At the r2SCAN level, BeGa2O8Si2(211) surface in I4_1/acd shows a surface energy of 1.5 J/m2. According to r2SCAN, a (013) slab of tantalum cobalt silicide (TaCoSi) in Pnma (spin-unpolarized) has a surface energy of 2.9 J/m2. At the r2SCAN+rVV10 level, chalcopyrite zinc tin diarsenide(103) surface in I-42d shows a surface energy of 0.9 J/m2. According to r2SCAN+rVV10, a (010) slab of indium(I) tetrafluoroborate (InBF4) in Pnma has a surface energy of 0.2 J/m2. According to r2SCAN, the (001) surface of BaSr5Al20Si4 in P4/mmm has a surface energy of 0.5 J/m2. At the r2SCAN level, intermetallic Nb3Cu(110) surface in P4/nmm shows a surface energy of 2.2 J/m2. According to r2SCAN+rVV10, the (0001) surface of β-GaSe in P63/mmc has a surface energy of 0.1 J/m2. At the r2SCAN level, ordered W3Ge0.5Si0.5(001) surface in Pmma shows a surface energy of 1.6 J/m2. According to r2SCAN, a (102) slab of rhodium iridium phosphide (RhIrP) in P4/nmm has a surface energy of 2.1 J/m2. According to r2SCAN, a (001) slab of titanium germanide (Ti6Ge5) in Ibam has a surface energy of 1.7 J/m2. According to r2SCAN+rVV10, a (101) slab of cesium strontium magnesium fluoride (CsSrMgF5) in P4/nmm has a surface energy of 0.6 J/m2. At the r2SCAN level, intermetallic Fe2NiAl3(110) surface in Pmmm shows a surface energy of 1.9 J/m2.